wurtzite AlN, gallium–nitrogen complex (Ga_Al–N_i), charge +1, spin 1, about Cs symmetry, nucleus: Al with 4 N at 1.84 to 1.88 Å, 2.62 Å from the atom with the most spin, mean of 2 alike by hybrid DFT (HSE06) => ²⁷Al quadrupolar coupling constant 13.0 MHz, EFG asymmetry (Vxx − Vyy)/Vzz 0.19, net unpaired spin inside the atomic Voronoi polyhedron 0.027 electrons, s-orbital spin population in the atom's PAW sphere 0.005 electrons, integrated p spin density inside the atomic PAW sphere 0.013 electrons, integrated d spin density inside the atomic PAW sphere 0.010 electrons
alpha-Al2O3 (R-3c), Hf on Al's site next to Mg on Al's site, charge -1, spin 1/2, about C3 symmetry, nucleus: Al with 6 O at 1.82 to 2.00 Å, 2.9 Å from the atom with the most spin, mean of 3 alike by PBEsol on HSE06 geometries => ²⁷Al quadrupolar coupling constant 3.81 MHz, net unpaired spin inside the atomic Voronoi polyhedron 0.005 electrons